First-principles data

- NbVSb4 (Cm): DFT (r2SCAN) density of states at the Fermi level with spin-orbit coupling 0.16 per eV per atom
- PrRu4Sb12 (Im-3), antimony-121 Mössbauer spectra: DFT (r2SCAN) Sb Mössbauer shift δ (w.r.t. InSb) -0.29 mm/s, Mössbauer quadrupole coupling of antimony 8.36 mm/s, main component V_zz of the EFG tensor at Sb -19.1 ×10²¹ V/m², electric field gradient asymmetry η at the antimony nucleus 0.42
- Li4Sm3Ge4 (Immm): DFT (r2SCAN) (remark: metallic, and in good metals electrons carry most of the heat) κ_el at 300 K from the Wiedemann–Franz relation 18 W/m-K, bulk modulus divided by modulus of rigidity 1.26, longitudinal sound velocity v_L 4.69 km s⁻¹, v_t 2.92 km s⁻¹, average elastic wave velocity v_m 3.21 km s⁻¹, Debye temperature 355 K, minimum lattice thermal conductivity κ_min 0.81 W/m-K
- BaRuIrB2 (I-4m2): DFT (r2SCAN) atomic volume 18.0 Å3/atom
- CrMnCoGa (F-43m): DFT (r2SCAN) absorption cross section per unit volume of a small sphere in water from 400 to 700 nm 9.7 μm²/μm³, absorption cross section per unit volume of a small sphere in water from 700 to 1350 nm 4.8 μm²/μm³
- BaAl2Ge2 (I4/mmm): DFT (r2SCAN) (remark: metallic, and in good metals electrons carry most of the heat) κ_el at 300 K from the Wiedemann–Franz relation 8.7 W/m-K, bulk modulus divided by modulus of rigidity 2.16, longitudinal sound velocity v_L 4.20 km s⁻¹, v_t 2.25 km s⁻¹, average elastic wave velocity v_m 2.51 km s⁻¹, Debye temperature 260 K, minimum lattice thermal conductivity κ_min 0.58 W/m-K
- LaIn2Pb (P4/mmm): DFT (r2SCAN) average Bader volume of La 24.0 Å³, average Bader volume of In 28.4 Å³, average Bader volume of Pb 31.7 Å³
- Tl2CrNpO8 (Cmmm): DFT (r2SCAN) effective mass of electrons 25.00 m_0
- CuZnTe2 (R3m): r2SCAN+rVV10 main component V_zz of the EFG tensor at Cu -1.76 ×10²¹ V/m², electric field gradient asymmetry η at the copper nucleus 0.00, Cu quadrupolar coupling magnitude 9.39 MHz, highest zero-field quadrupole resonance frequency of the Cu nuclei 4.69 MHz, main component V_zz of the EFG tensor at Zn 0.18 ×10²¹ V/m², electric field gradient asymmetry η at the zinc nucleus 0.00
- Pt3CuZn4 (I4/mmm): DFT (r2SCAN) absorption cross section per unit volume of a small sphere in water from 400 to 700 nm 23 μm²/μm³, absorption cross section per unit volume of a small sphere in water from 700 to 1350 nm 4.4 μm²/μm³
- Tl2BaTe2 (R-3m): r2SCAN+rVV10 convex hull distance ΔE_hull 19 meV per atom, cohesive energy 3.42 eV per atom, ρ_calc 6.97 g/cm3, ΔH_f (incl. SOC) -0.992 eV per atom
- Y4Mg5 (I4/mmm): DFT (r2SCAN) absorption cross section per unit volume of a small sphere in water from 400 to 700 nm 23 μm²/μm³, absorption cross section per unit volume of a small sphere in water from 700 to 1350 nm 4.9 μm²/μm³